Calculated properties

two-atom system of uncharged Be and Fe in free space, lowest electronic state found, relative to the separate atoms by scalar-relativistic Hartree-Fock (remark: not checked against measurements) => interaction energy ΔE_int at 0.1 Å 7564.8 eV, interaction energy ΔE_int at 0.125 Å 5301.4 eV, interaction energy ΔE_int at 0.15 Å 3894.4 eV, interaction energy ΔE_int at 0.2 Å 2267.7 eV, interaction energy ΔE_int at 0.25 Å 1403.9 eV, interaction energy ΔE_int at 0.3 Å 913.6 eV
amorphous indium-zinc oxide (5:1 In:Zn), O atom (bonded to 1 In and 2 Zn; 3.29 Å from the defect) at interstitial H (charge +1; as a hydroxyl; nearest metals Zn at 2.6 Å, In at 2.7 Å, Zn at 2.8 Å, In at 2.9 Å and In at 3.2 Å) by HSE06 on r²SCAN geometries (remark: such values missed their lab check; a learned potential made the glass) => electric quadrupole coupling constant C_Q of the O-17 nucleus 5.54 MHz
amorphous In-Ga-Zn oxide (In:Ga:Zn = 3:1:1), O atom (bonded to 3 In and 1 Zn; 2.81 Å from the defect) at an O vacancy holding one H (charge +1; as H on metal; the missing O was bonded to 2 In and 2 Zn; nearest metals Zn at 2.0 Å, In at 2.1 Å, In at 2.4 Å, Zn at 2.6 Å and Zn at 3.1 Å) by DFT (r2SCAN) (remark: not checked against measurements; a learned potential made the glass; without the cell's charged background, about 0.2 eV higher per unit of positive charge; with the core hole its sign may differ) => initial-state O 1s core-level binding energy shift relative to the O average in the defect-free film 0.34 eV, initial-state O 1s core-level binding energy shift relative to the same atom in the defect-free structure 0.22 eV
the gas-phase dissociative electron attachment e⁻ + CoCl2(NHMe2) → CoCl2⁻ + HNMe2 by r²SCAN-D4//ωB97X-D3(BJ) (remark: not checked against measurements) => thermochemical onset at 0 K -1.19 eV
tetragonal PTO, tin-on-titanium substitution by DFT (r2SCAN) (remark: this charge state isn't settled) => nearest-neighbour Sn–O distance, charge state +2 2.01 angstrom, off-centre displacement of the Sn atom at charge +2 0.19 angstrom
CuAu-type As2GaIn, indium vacancy, an ordered alloy, in its lowest form at each charge by hybrid DFT (HSE06) (remark: it may have changed its form; not checked against measurements) => (-1/-2) charge transition level above the VBM at +2% biaxial strain in the (001) plane 0.418 eV
amorphous In-Zn oxide (In:Zn = 1:5), Zn atom (bonded to 5 O; 2.81 Å from the defect) (the higher in coupling of 2 such) at interstitial H (charge +1; as a hydroxyl; nearest metals Zn at 2.4 Å, In at 2.8 Å, Zn at 2.8 Å, Zn at 2.8 Å and In at 2.9 Å) by HSE06 on r²SCAN geometries (remark: such values missed their lab check; a learned potential made the glass; includes a lasting rearrangement of the glass) => ⁶⁷Zn C_Q 11.0 MHz
loss of SiCl2 from adsorbed cyclo[C(CH2CH3)(SiCl2)CHCHCHCH] to give EtCp(ads) and SiCl2(ads) on CsCl-type RuSi(110) with a terminating layer of Ru and Si by rev-vdW-DF2 (remark: this method missed its lab check) => activation energy from the adsorbed reactant 1.11 eV